First-principles data

compound; method; remark; result
GaSb/GaAsSb (50% Sb) heterojunction on GaAs0.25Sb0.75(001); HSE06 + SOC; -; "conduction-band offset (second layer minus the first layer) -0.449 eV; valence-band offset (first layer minus the second layer) 0.285 eV; calculated Eg(first layer) 0.679 eV; calculated Eg(second layer) 0.515 eV"
In0.75Al0.25As0.25Sb0.75/InAlSb (75% In) heterojunction on In0.75Al0.25As0.25Sb0.75(001); HSE06 + SOC; -; "conduction-band offset (second layer minus the first layer) 0.295 eV; valence-band offset (first layer minus the second layer) -0.159 eV; calculated Eg(first layer) 0.433 eV; calculated Eg(second layer) 0.569 eV"
InGaAs (50% In)/Al0.25Ga0.75As0.125Sb0.875 heterojunction on InP(001); HSE06 + SOC; -; "conduction-band offset (second layer minus the first layer) 0.888 eV; valence-band offset (first layer minus the second layer) -0.634 eV; calculated Eg(first layer) 0.652 eV; calculated Eg(second layer) 0.906 eV"
CaZrO3/SrTiO3 heterojunction on SrTiO3(001); a dielectric-dependent hybrid + SOC; this method failed a lab check: barrier for electrons; conduction-band offset (second layer minus the first layer) -2.06 eV
Si0.5Ge0.4375Sn0.0625/SiGe (21.875% Ge) heterojunction on Si0.75Ge0.25(001); HSE06 + SOC; -; "conduction-band offset (second layer minus the first layer) -0.108 eV; valence-band offset (first layer minus the second layer) 0.413 eV; calculated Eg(first layer) 0.719 eV; calculated Eg(second layer) 1.02 eV"
In0.6875Ga0.3125As0.75P0.25/InAlAs (37.5% In) heterojunction on InP(001); HSE06 + SOC; -; "conduction-band offset (second layer minus the first layer) 0.683 eV; valence-band offset (first layer minus the second layer) 0.205 eV; calculated Eg(first layer) 0.723 eV; calculated Eg(second layer) 1.61 eV"
SiGe (96.875% Ge)/SiGe (62.5% Ge) heterojunction on Si0.25Ge0.75(001); HSE06 + SOC; -; "conduction-band offset (second layer minus the first layer) -0.176 eV; valence-band offset (first layer minus the second layer) 0.305 eV; calculated Eg(first layer) 0.739 eV; calculated Eg(second layer) 0.869 eV"
ZnCdSe (50% Zn)/Zn0.1875Mg0.8125S0.1875Se0.8125 heterojunction on Zn0.625Cd0.375Se(001); HSE06 + SOC; -; "conduction-band offset (second layer minus the first layer) 0.813 eV; valence-band offset (first layer minus the second layer) 0.771 eV; calculated Eg(first layer) 1.74 eV; calculated Eg(second layer) 3.33 eV"